## Nb1 S2 Se6 W3 in No. 8, under biaxial strain of +0.8% in the (001) plane
PBE results
remark: doubtful: the average over energy may be far from the value at the Fermi level itself, and can even change the other way
DOS near E$_{F}$ (about ±0.4 eV): 0.269 states/eV per atom